Simulation summary

## fcc copper (110)/monoclinic copper germanium sulfide (010)
r2SCAN+rVV10 with HSE06 band edges results
remark: this method failed a lab check: a barrier's change between two metals on one substrate
n-SBH: 0.522 eV
p-SBH: 0.708 eV

## hexagonal hafnium (0001)/tetragonal Cu2ZnSiTe4 (103), fit 3
r2SCAN+rVV10 with HSE06 band edges results
remark: this method failed a lab check: a barrier's change between two metals on one substrate
n-SBH: 0.758 eV
p-SBH: 0.121 eV

## rhombohedral RbLuSe2 (0001)/cubic barium stannate (100) stack
r2SCAN+rVV10 with HSE06 band edges results
valence band offset (film relative to the substrate): 2.48 eV
conduction band offset (film relative to the substrate): 2.55 eV

## Pbam Ca2SnO4(010) on P42/mnm SnO2(101), fit 3
r2SCAN+rVV10 results
work of separation: 1.44 J m⁻²
closest atomic contact across the interface: 2.07 angstrom
interface dipole potential: -2.27 eV

## Ir3Au deposited on a-HfO2
r²SCAN results
remark: a learned potential made the glass
work function of the metal surface exposed by separating the interface: 4.99 eV
work per unit area to separate the interface without relaxation: 1.01 J m⁻²

## V(110) on BaO-ended BaZrO3(001) (cubic perovskite structure)
r2SCAN+rVV10 results
film–substrate separation: 2.42 angstrom

## P21/c As2S3(010) on R3m CsGeI3(11-20)
r2SCAN+rVV10 results
work of separation: 0.180 J m⁻²
closest atomic contact across the interface: 3.53 angstrom
interface dipole potential: 0.0926 eV

## orthorhombic YCuS2 (100) with a tetragonal BST50 (110) [perovskite (100)] overlayer
r2SCAN+rVV10 results
work of separation: 1.07 J m⁻²
closest atomic contact across the interface: 2.27 angstrom
interface dipole potential: -1.60 eV

## cubic beryllium selenide (110) with a trigonal SrZn2As2 (0001) overlayer
r2SCAN+rVV10 results
work of separation: 0.448 J m⁻²
closest atomic contact across the interface: 2.44 angstrom
interface dipole potential: -0.292 eV

## trigonal lanthanum oxyselenide (0001)/hexagonal molybdenum disulfide (0001) stack
r2SCAN+rVV10 with HSE06 band edges results
valence band offset (film relative to the substrate): 0.612 eV
conduction band offset (film relative to the substrate): 2.43 eV

## cubic barium stannate (110) with a X1-La2SiO5 (10-1) overlayer
r2SCAN+rVV10 results
work of separation: 1.82 J m⁻²
closest atomic contact across the interface: 2.03 angstrom
interface dipole potential: -0.313 eV

## tetragonal AgLaOS (001) with an orthorhombic palladium diselenide (001) overlayer
r2SCAN+rVV10 results
closest atomic contact across the interface: 2.75 angstrom

## WSi2N4/gallium germanium telluride van der Waals heterostructure
r2SCAN+rVV10 results
interlayer binding energy per unit area: 16.8 meV Å⁻²
interfacial distance: 3.62 angstrom
interface dipole energy: -0.105 eV

## orthorhombic Te2SO7 (010) with an orthorhombic V6Si5 (110) overlayer
r2SCAN+rVV10 results
closest atomic contact across the interface: 2.11 angstrom
interface dipole potential: -0.637 eV

## cubic BaMoO3 (100)/rhombohedral copper aluminum oxide (01-12)
r2SCAN+rVV10 with HSE06 band edges results
remark: this method failed a lab check: a barrier's change between two metals on one substrate
n-SBH: 1.91 eV
p-SBH: 1.58 eV

## hexagonal hafnium (10-11)/double perovskite tricalcium tungstate (10-1)
r2SCAN+rVV10 with HSE06 band edges results
remark: this method failed a lab check: a barrier's change between two metals on one substrate
n-SBH: 0.162 eV
p-SBH: 4.46 eV

## cubic lanthanum dihydride (111) with a bcc sodium (110) overlayer
r2SCAN+rVV10 results
work of separation: 0.622 J m⁻²
closest atomic contact across the interface: 2.41 angstrom
work function difference (film minus the substrate): 0.385 eV

## trigonal barium zincate (10-10)/tetragonal copper indium diselenide (101) stack
r2SCAN+rVV10 with HSE06 band edges results
valence band offset (film relative to the substrate): -1.67 eV
conduction band offset (film relative to the substrate): 1.57 eV

## tetragonal copper gallium diselenide (110) with a rhombohedral RbHoSe2 (10-11) overlayer
r2SCAN+rVV10 results
work of separation: 0.333 J m⁻²
closest atomic contact across the interface: 2.42 angstrom
interface dipole potential: -1.47 eV

## Fm-3m TaC(100) on P21/m MoTe2(001)
r2SCAN+rVV10 results
work of separation: 0.930 J m⁻²
closest atomic contact across the interface: 2.86 angstrom
work function difference (film minus the substrate): -1.12 eV

## C-type thulium oxide (110) with a cubic YbHg (110) overlayer
r2SCAN+rVV10 results
closest atomic contact across the interface: 2.22 angstrom
interface dipole potential: 1.82 eV

## Im-3m W(100) on Fm-3m YN(100)
r2SCAN+rVV10 results
closest atomic contact across the interface: 2.13 angstrom
interface dipole potential: 1.87 eV

## tetragonal potassium tetrafluoroaluminate (001)/cubic lithium chloride (100) stack
r2SCAN+rVV10 with HSE06 band edges results
valence band offset (film relative to the substrate): -0.409 eV
conduction band offset (film relative to the substrate): 1.40 eV

## wolframite-type nickel tungstate (010)/tetragonal tellurium dioxide (101) stack
r2SCAN+rVV10 with HSE06 band edges results
valence band offset (film relative to the substrate): 0.101 eV
conduction band offset (film relative to the substrate): -0.138 eV